Simulation summary

Task: estimate the DFT-r2SCAN result for Ca1 S3 Sn1 (R-3).
Answer: computed lowest direct bandgap 2.24 eV and computed band gap with SOC 2.18 eV
Measurements on Ca1 S3 Sn1 (orthorhombic, Pnma) find a band gap of 1.72 eV (film).

Q: What does DFT-HSE06 give for As2 Ge5 Te8 (P-3m1)?
A: The computed lowest direct bandgap is 0.35 eV, the computed band gap with SOC is 0.10 eV and the computed minimum direct band gap with spin-orbit coupling is 0.10 eV.

Q: What does DFT-HSE06 give for Er1 S4 Sm1 Tl2 (P2/m) (remark: 4f levels left out)?
A: The computed lowest direct bandgap is 2.29 eV, the computed band gap with SOC is 1.87 eV and the computed minimum direct band gap with spin-orbit coupling is 2.27 eV.

Q: What does DFT-HSE06 give for Al1 Au1 Zr1 (F-43m)?
A: The computed lowest direct bandgap is 0.86 eV, the computed band gap with SOC is 0.74 eV and the computed minimum direct band gap with spin-orbit coupling is 0.74 eV.

Q: What does r²SCAN+rVV10 give for As2 Ce1 O6 Tl2 (C2/m)?
A: The computed lowest direct bandgap is 0.88 eV and the computed band gap with SOC is 0.79 eV.

Q: What does DFT-HSE06 give for Ba2 S5 Zn1 Zr1 (Cmc2_1)?
A: The computed lowest direct bandgap is 1.88 eV and the computed band gap with SOC is 1.80 eV.

Q: What does DFT-HSE06 give for F6 Li2 U1 (P-31m)?
A: The computed lowest direct bandgap is 3.66 eV.

Q: What does DFT-HSE06 give for RbNbOBr2Cl2 (C2)?
A: The computed lowest direct bandgap is 3.16 eV and the computed band gap with SOC is 2.95 eV.

Task: estimate the DFT-HSE06 result for Ag1 Fr1 P1 S3 (C2/m).
Answer: computed lowest direct bandgap 3.08 eV, computed band gap with SOC 3.08 eV and computed minimum direct band gap with spin-orbit coupling 3.08 eV

Q: What does DFT-HSE06 give for Cl6 K1 Li1 Te1 (P312)?
A: The computed lowest direct bandgap is 3.80 eV, the computed band gap with SOC is 3.42 eV and the computed minimum direct band gap with spin-orbit coupling is 3.42 eV.

Task: estimate the r²SCAN+rVV10 result for Ra1 S3 U1 (Pnma).
Answer: computed lowest direct bandgap 0.44 eV and computed band gap with SOC 0.15 eV

Task: estimate the DFT-HSE06 result for As4 Ru1 (P2_1/c).
Answer: computed lowest direct bandgap 0.96 eV and computed band gap with SOC 0.73 eV